DFT results

Formula	Symmetry	Case	Method	Remark	Result
a-InGaO (In:Ga = 1:5)	-	O atom (bonded to 1 In and 2 Ga; 3.16 Å from the defect) at interstitial H (charge +1; as a hydroxyl; nearest metals Ga at 2.4 Å, Ga at 2.5 Å, Ga at 2.6 Å, Ga at 2.8 Å and Ga at 3.1 Å)	DFT (r2SCAN)	such values missed their lab check; a learned potential made the glass; includes a lasting rearrangement of the glass	quadrupole coupling C_Q of ¹⁷O 6.38 MHz; field-gradient asymmetry η 0.50
zinc blende gallium phosphide	F-43m, #216	nearest-neighbor Mg<sub>Ga</sub>–V<sub>P</sub> pair, charge +2, atom: P with 3 Ga at 2.32 to 2.36 Å and 1 Mg at 2.41 Å, 2.4 Å from the defect	HSE06 ΔSCF on r²SCAN geometries	such values missed their lab check, which had only other elements; one k-point can split like atoms by about 0.3 eV	core-level P 2p binding-energy shift (relative to the perfect crystal) 0.01 eV